| formula | space group | case | theory | remark | result |
|---|---|---|---|---|---|
| H interstitial in amorphous In-Ga-Zn-O (In:Ga:Zn = 5:1:6) | - | average over sites | DD-PBE0 | a learned potential made the glass; not checked against measurements; in r2SCAN it would probably ionise first at some sites | ΔE‡ of the lowest-barrier H hop among metals, defect charge -1 0.80 eV |
| the reaction Si3H8* → SiH3SiHSiH3* + H* on Si-terminated CoSi2(111) precovered with 6.3 CH2CHCH2 per nm² | - | 1.12 nm² cell | harmonic transition-state theory on optB88-vdW//rev-vdW-DF2 | the same calculation in rev-vdW-DF2 missed its lab check on clean surfaces' barriers; the surface itself rearranges; an adsorbed state may be short-lived; the search may have missed a lower arrangement of the layer; the barrier may be too low, as DFT didn't follow the whole path | base-10 logarithm of the per-site reverse rate constant in s⁻¹ at 300 °C and unit coverages 3.5 |
| gas-phase reaction AsH2(OSiMe3) → AsH + SiMe3(OH) | - | - | PBE0-D3(BJ) | - | imaginary frequency of the transition state (absolute value) 1545 cm-1; transition-state As-H bond length (bond being broken) 1.662 Å; transition-state As-O bond length (bond being broken) 2.014 Å; internuclear distance of the partially formed O-H bond in the activated complex 1.256 Å |
| ligand loss from Al(CH₃CH(CH₂)CH₃)2Cl* to give Al(CH₃CH(CH₂)CH₃)Cl* and CH₃CH(CH₂)CH₃* on aluminum/nickel-terminated NiAl(110) | - | - | harmonic transition-state theory on RPBE//rev-vdW-DF2 | - | base-10 logarithm of the forward reaction rate constant in s⁻¹ at 200 °C 9.5; base-10 logarithm of the forward reaction rate constant in s⁻¹ at 300 °C 10.1; base-10 logarithm of the forward reaction rate constant in s⁻¹ at 400 °C 10.5; base-10 logarithm of the per-site reverse rate constant in s⁻¹ at 300 °C and unit coverages 9.3; log10 of the reactive sticking probability at 300 °C -9.5 |
| Co substituting for Ir at the Σ5 (310)[001] symmetric tilt grain boundary in IrAl with the CsCl structure | - | solute on the Ir site 1.3 Å away from the interface plane, boundary area of 0.85 nm² per solute atom | r2SCAN | not checked against measurements | segregation energy relative to a substitutional site in bulk IrAl (negative = favorable segregation) 0.36 eV |
| polar Pca2₁ Hf₀.₅Zr₀.₅O₂ containing Al on 6.25% of cation sites together with compensating O-site vacancies on 1.56% of O sites | - | (001) film with εxx = εyy = 0% in the film plane, one Hf₁₅Zr₁₅Al₂O₆₃ SQS supercell, all polar units switched together via the tetragonal phase | r2SCAN | the same calculation in r2SCAN+rVV10 missed its lab check; the tetragonal structure is distorted; real films switch at far lower fields | ideal coercive field from the steepest point of the switching energy profile, forward 8.0 MV/cm; intrinsic switching field from the maximum slope of the energy path, backward 4.8 MV/cm |
| aqueous cleavage of the Si-N bond of Si(SiH3)(NH2)2-NHSiH3 (a cluster model of silicon-rich nitride) by acid hydrolysis with H3O⁺ | - | explicit solvation by 3 further H2O, 1 mol dm⁻³ etchant, by an associative mechanism | ωB97M-V/SMD//B3LYP-D4 | this method missed its lab check; no saddle was found, so a constrained structure stands in for it | TS4 Gibbs energy ΔG referenced to the separate reactants at 25 °C (Si–N bond rupture) -29.8 kJ/mol |
| titanium cluster containing 5 atoms, supported on ruthenium(0001) | - | most stable 3D or vertical isomer | r²SCAN+rVV10 | - | shortest Ti-Ti distance in the cluster 2.65 Å; nearest-neighbour distance to surface Ru 2.30 Å; net Bader charge of the cluster 3.68 e; total Hirshfeld spin moment of the cluster 3.0 μB; E_adh (vs. isolated cluster at its as-adsorbed geometry, positive if bound) 18.07 eV |
| gaseous V(OH)2 | - | name: dihydroxovanadium | ωB97M-V//ωB97X-D3(BJ) | a ground state's spin is unsure; spin-contaminated | V 4s weight in the excess-electron MO of the relaxed anion 61 %; V 3d weight in the excess-electron MO of the relaxed anion 21 %; contribution from outside the free atoms' occupied shells to the extra electron's orbital in the optimised anion 17 %; root-mean-square orbital radius r_rms of the excess electron (relaxed anion) 2.9 Å |
| columbium (Nb) | Im3̄m | exchange of a solute Ag atom with a neighboring Nb vacancy, hop length 2.86 Å, hop vector (0.5, 0.5, 0.5) in units of the lattice vectors a, b, c | PBEsol + a wind-force scattering model | the same calculation in r2SCAN missed its lab check; its sign is often wrong in transition metals | electron-wind parameter K = ρZ_wind for I ∥ jump vector, counted negative when the wind drives the atom along the electron flow 30 micro-ohm cm |
| adsorbate-free Mo (110) facet | - | O atom (in C5O5W; bonded to C, and to 2 Mo of the surface) of the adsorbed product of the step W(CO)6 → W(CO)5* + CO*, adsorbed at a surface density of 0.89 × 10¹⁴ per cm² | RPBE ΔSCF on r²SCAN+rVV10 geometries | its lab check passed, but had no case like this; the product may have lower forms | BE(O 1s) relative to the Fermi edge with single-line experimental calibration 531.30 eV |
| alpha-quartz silicon(IV) oxide | - | P replacing Si complexed with an O-site vacancy (PSi–VO), charge +1, atom: O with 1 P at 1.56 Å and 1 Si at 1.69 Å, 1.6 Å from the defect | PBEsol ΔSCF on r²SCAN geometries | such values missed their lab check | O 1s core-electron binding energy shift (ΔCEBE) relative to the pristine lattice 1.90 eV |
| a-HfO₂ with an OH site density of 6.7 sites/nm² | - | reaction [C2H3O2]* + Hf(MeCp)2Me(OMe) → Me* + [C2H3O2]Hf(MeCp)2(OMe)* (Hf(MeCp)2Me(OMe) = methoxo(methyl)bis(methylcyclopentadienyl)hafnium) at a full inhibitor layer of acetic acid (bound by AcOH + OH* → C2H3O2* + H2O; 6.7 per nm²), less one molecule per cell,, 1.19 nm² of surface per supercell | optB88-vdW//r²SCAN+rVV10 | not checked against measurements; one patch of a glass that a learned potential made | ETS − E(separated reactants) 0.70 eV; activation barrier from the adsorbed state 1.74 eV; reaction energy before product desorption, relative to the separated reactants 0.27 eV |
| amorphous HfO₂ film on amorphous Al₂O₃ | - | O atom (bonded to 2 Al at 1.73 to 2.11 Å and 1 Hf at 2.00 Å; 3.4 Å from the defect's centre; 0.5 Å into the amorphous Al2O3 from the interface) at interstitial H (charge +1; 1.9 Å into the amorphous Al2O3 from the interface) in a stack | HSE06 ΔSCF | atoms' shifts narrowly missed their lab check; one small model of the interface | O 1s chemical shift relative to the same atom in the absence of the defect 0.18 eV |
| H interstitial in amorphous In-Sn-O (In:Sn = 9:1) | - | 153-atom cell, configuration 5, Fermi energy at the conduction band edge, ½H₂ reference | HISS | a learned potential made the glass; not checked against measurements | formation energy E^f[X^q] of the lowest-energy site, q = +1 -1.00 eV; minimum formation energy across sites in the -1 charge state, excluding non-hydride configurations at -1 1.16 eV; formation energy of the charge -1 defect at its most stable site as an OH group with two electrons trapped alongside 0.71 eV |
| decomposition of the NH adsorbate to H and N adatoms on mixed Al/Co-terminated CoAl(110) | - | - | rev-vdW-DF2 | - | breaking N-H bond distance at the TS 1.56 Å; imaginary frequency of the transition state (magnitude, rigid slab) 1010 cm-1; net adsorbate charge at the transition state from Bader analysis -1.22 e; ΔE_ZPE‡ for the forward reaction -0.17 eV |